Calculated properties

C₂Cl₄N₃P [Cmcm], uniaxial [001] strain of -3%, laterally clamped by LDA (remark: doubtful) -> directionally averaged hole effective mass (harmonic mean) 2.207 m₀